DFT results

crystal, system, method, Se Hirshfeld charge [e], Hirshfeld charge of the monatomic H ligand on the Se center [e], sum of Hirshfeld atomic charges over the OSi(CH3)3 ligand [e], Hirshfeld spin population ρ_spin(Se), Hirshfeld spin population on the terminal H atom bonded to the central Se, Hirshfeld spin population of the OSiMe3 ligand
gaseous SeH(OSiMe3)⁺, "doublet, cation of: hydrido(trimethylsiloxo)selenium", ωB97X-D3(BJ), 0.59, 0.11, 0.29, 0.68, 0.01, 0.31